At the r2SCAN meta-GGA level, the (001) surface of Au5Ag6Zn (Immm) (12.0 Å film) shows a surface energy per unit area of 1.00 J m-2.
According to HSE06 hybrid DFT, the (100) face of AlNi2Pt6 (No. 12) (slab thickness = 8.1 Å) (remark: doubtful: it includes the strain energy of another functional's geometry) has a surface energy per unit area of 1.99 J m-2.
According to DFT (PBEsol), the (110) face of NiPd2Pt3Co4 (No. 123) (slab thickness = 3.8 Å) has a surface energy per unit area of 2.35 J m-2.
According to HISS, the (110) surface of BaSr3Zn2 (P4mm) (5.5 Å film) (remark: doubtful: it includes the strain energy of another functional's geometry) has a surface energy per unit area of 0.40 J m-2.
At the DFT (PBEsol) level, the (10-10) face of Ga2Rh2Ge (No. 164) (slab thickness = 3.6 Å) shows a surface energy per unit area of 1.71 J m-2.
At the r2SCAN meta-GGA level, the (11-20) face of V4N2PAs (No. 187) (slab thickness = 7.5 Å) shows a surface energy per unit area of 1.66 J m-2.
At the PET-OMAD-S (machine-learned potential) level, the (10-11) face of Mo4W8V (No. 166) (slab thickness = 7.6 Å) shows a surface energy per unit area of 3.71 J m-2.
At the r2SCAN meta-GGA level, the (100) face of Al3ZnTi2 (No. 65) (slab thickness = 3.8 Å) shows a surface energy per unit area of 1.94 J m-2.
At the r2SCAN+D3(BJ) level, the (101) face of Zn4Cu4Ca (No. 87) (slab thickness = 3.8 Å) shows a surface energy per unit area of 1.39 J m-2.
At the HSE06 hybrid DFT level, the (100) face of ZnNiPt2 (No. 139) (slab thickness = 3.9 Å) (remark: doubtful: it includes the strain energy of another functional's geometry) shows a surface energy per unit area of 1.92 J m-2.
According to r2SCAN meta-GGA, the (010) face of PtTiGe2 (No. 26) (slab thickness = 19.3 Å) has a surface energy per unit area of 1.41 J m-2.
At the HSE06 hybrid DFT level, the (100) face of NiPt3 (No. 139) (slab thickness = 7.7 Å) (remark: doubtful: it includes the strain energy of another functional's geometry) shows a surface energy per unit area of 1.87 J m-2.
According to HSE06 hybrid DFT, the (100) face of Ni2CoVSi5 (No. 44) (slab thickness = 7.6 Å) (remark: doubtful: it includes the strain energy of another functional's geometry) has a surface energy per unit area of 1.79 J m-2.
At the PET-MAD-S 1.6 (machine-learned potential) level, the (010) surface of Ba2Cu2HfS5 (C2/m) (3.9 Å film) shows a surface energy per unit area of 0.50 J m-2.
According to WC, the (100) surface of CuAl2-type Ta2Ni (I4/mcm) (12.3 Å film) (remark: doubtful: it includes the strain energy of another functional's geometry) has a surface energy per unit area of 3.29 J m-2.
According to HISS, the (10-10) face of NiPt5 (No. 189) (slab thickness = 12.2 Å) (remark: doubtful: it includes the strain energy of another functional's geometry) has a surface energy per unit area of 1.87 J m-2.
According to DFT-LDA, the (100) face of ZnNi2ScY (No. 44) (slab thickness = 10.3 Å) (remark: doubtful: it includes the strain energy of another functional's geometry) has a surface energy per unit area of 1.70 J m-2.
At the DFT (PBEsol) level, the (110) surface of ScPtAgZn (F-43m) (9.0 Å film) shows a surface energy per unit area of 1.22 J m-2.
At the r2SCAN-L level, the (100) face of Al5Ti2 (No. 12) (slab thickness = 11.3 Å) (remark: doubtful: it includes the strain energy of another functional's geometry) shows a surface energy per unit area of 1.84 J m-2.
According to PET-MAD-S 1.6 (machine-learned potential), the (100) face of SnAgBaNaSe4 (No. 82) (slab thickness = 7.4 Å) has a surface energy per unit area of 0.27 J m-2.
At the DFT (PBEsol) level, the (010) face of ordered InP0.25As0.75 (No. 8) (slab thickness = 8.5 Å) shows a surface energy per unit area of 0.56 J m-2.
At the DFT (PBEsol) level, the (100) face of ZnLaSi (No. 119) (slab thickness = 4.2 Å) shows a surface energy per unit area of 1.27 J m-2.
At the r2SCAN meta-GGA level, the (100) surface of In3Ga2As2Sb3 (I-4m2) (8.7 Å film) shows a surface energy per unit area of 0.48 J m-2.
According to DFT-LDA, the (11-20) face of Ge5Si4C (No. 160) (slab thickness = 5.7 Å) (remark: doubtful: it includes the strain energy of another functional's geometry) has a surface energy per unit area of 0.92 J m-2.